Within r²SCAN+rVV10, CuMn2Te4 in Fd-3m is found to have a nearest neighbours (Cu–Te) of 2.53 Å and a nearest neighbours (Mn–Te) of 2.75 Å. Within r2SCAN, RbTl2RuF8 in P2/m is found to have a nearest neighbours (Ru–F) of 1.86 Å, a nearest neighbours (Tl–F) of 2.43 Å and a nearest neighbours (Rb–F) of 2.84 Å. Ca5In4Sb5 in P4nc was studied in r²SCAN+rVV10, where its nearest neighbours (In–Sb) equals 2.80 Å and its nearest neighbours (Ca–Sb) equals 3.07 Å. Within r²SCAN+rVV10, C10H14Cu2N4O8 in P-1 is found to have a nearest neighbours (O–H) of 0.97 Å, a nearest neighbours (N–H) of 1.03 Å, a nearest neighbours (C–H) of 1.08 Å, a nearest neighbours (C–O) of 1.26 Å, a nearest neighbours (C–N) of 1.31 Å and a nearest neighbours (C–C) of 1.39 Å. Within r2SCAN, Rb2NaTlF6 in Fm-3m is found to have a nearest neighbours (Tl–F) of 2.16 Å, a nearest neighbours (Na–F) of 2.23 Å and a nearest neighbours (Rb–F) of 3.11 Å. Within r²SCAN+rVV10, K2TlGaI4 in P2/m is found to have a nearest neighbours (Ga–I) of 3.36 Å, a nearest neighbours (K–I) of 3.44 Å and a nearest neighbours (Tl–I) of 3.46 Å. TaMnSi in Pnma was studied in r2SCAN, where its nearest neighbours (Mn–Si) equals 2.36 Å and its nearest neighbours (Ta–Si) equals 2.61 Å. Within r²SCAN+rVV10, Ba2Ag2SbAs in P-6m2 is found to have a nearest neighbours (Ag–As) of 2.73 Å, a nearest neighbours (Ag–Sb) of 2.73 Å and a nearest neighbours (Ba–As) of 3.49 Å. RbRh3S5 in C2/m was studied in r2SCAN, where its nearest neighbours (Rh–S) equals 2.33 Å and its nearest neighbours (Rb–S) equals 3.25 Å. Fr3PuF7 in Cm was studied in r2SCAN, where its nearest neighbours (Pu–F) equals 2.20 Å and its nearest neighbours (Fr–F) equals 2.89 Å. Within r²SCAN+U, NaScPuBr6 in P-31c is found to have a nearest neighbours (Sc–Br) of 2.70 Å, a nearest neighbours (Pu–Br) of 2.97 Å and a nearest neighbours (Na–Br) of 3.01 Å. ScNi4In in F-43m was studied in r2SCAN, where its nearest neighbours (Ni–Ni) equals 2.41 Å, its nearest neighbours (Ni–In) equals 2.83 Å and its nearest neighbours (Sc–Ni) equals 2.83 Å.